Q: What does PBEsol give for the Sc3CuAl2 (101) surface [P4/mmm] (thickness t = 6.1 Å)?
A: The surface energy is 1.6 J/m².

Q: What does PBEsol give for the (001) surface of KNO2 [P21/c] (13.4 Å film)?
A: The ionization potential is 5.1 eV.